DFT results

(101) surface of α-cristobalite SiO$_{2}$ with 4.9 Q³ silanols/nm², band of the bend of OH bonded to In and Si (one mode per cell) at the reacting site after the step O-SiMe3* + InMe3 → O-InMe2* + SiMe4 (earlier: SiMe3(NMe2) binds at O-H and loses NMe2 as HNMe2), 1.6 nm² cell by DFT (PBEsol) (remark: not checked against measurements; another conformer than in r2SCAN+rVV10; the product may have lower forms) → surface-normal component of the infrared intensity per cell 48 km/mol
Si(100)-p(2×2) (clean, buckled dimers), band of the rock of CH3 bonded to N (the 3rd highest in wavenumber of 3 such; 2 modes per cell) at the reacting site after the step SiMe3(NMe2) → SiMe3* + NMe2*, 1.2 nm² cell by DFT (PBEsol) (remark: not checked against measurements; the product may have lower forms) → surface-normal component of the infrared intensity per cell 0.3 km/mol
β-Si$_{3}$N$_{4}$(0001) with NH$_{2}$ and NH coverages of 6.0 and 6.0 nm⁻², band of the antisymmetric N-H stretch of weakly hydrogen-bonded NH2 bonded to Si (3 modes per cell) at the reacting site before the step N-H* + Si(nPr)(OMe)3 → N-Si(nPr)(OMe)2* + MeOH, 1.5 nm² cell by r2SCAN+rVV10 (remark: not checked against measurements) → surface-normal component of the infrared intensity per cell 11 km/mol
clean α-Al$_{2}$O$_{3}$(0001) surface, band of the Al-O stretch of O bonded to two Al and Hf (mixed with the Al-O stretch of O bonded to three Al and Hf; one mode per cell) at the reacting site before the step HfCl3* → HfCl2* + Cl* (earlier: HfCl4 dissociates at its bond to Cl), 1.4 nm² cell by rev-vdW-DF2 (remark: not checked against measurements; other bonds also changed, which the equation doesn't show; less sure, as it couples to atoms that were held) → surface-normal component of the infrared intensity per cell 58 km/mol
bare Ru(0001), band of the skeletal bend at C bonded to O, two Ru and W (mixed with the skeletal bend at Ru bonded to C, O and 9 Ru; the 3rd highest in wavenumber of 3 such; one mode per cell) at the reacting site after the step W(CO)6 → W(CO)5* + CO*, 1.0 nm² cell by r2SCAN+rVV10 (remark: not checked against measurements; the product may have lower forms) → surface-normal component of the infrared intensity per cell 2.2 km/mol
a-InGaZnO$_{4}$ (6.9 OH/nm²), band of the antisymmetric Zr-O stretch of OH bonded to In and Zr (mixed with the bend of OH bonded to In and Zr; one mode per cell) at the reacting site after the step O-ZrCl3* + H2O → O-ZrCl2(OH)* + HCl (earlier: ZrCl4 binds at O-H and loses Cl as HCl), 1.2 nm² cell by rev-vdW-DF2 (remark: not checked against measurements; one small patch, and a learned potential made the glass; other bonds also changed, which the equation doesn't show; the product may have lower forms) → surface-normal component of the infrared intensity per cell 0.6 km/mol
bare monoclinic HfO2(-111), band of the symmetric N-C stretch of CH3 bonded to N (one mode per cell) at the reacting site after the step SiMe3(NMe2) → SiMe3* + NMe2*, 1.3 nm² cell by DFT (PBEsol) (remark: not checked against measurements; the product may have lower forms; rough, from few k-points) → per-cell infrared absorption intensity summed over x and y in the surface plane 25 km/mol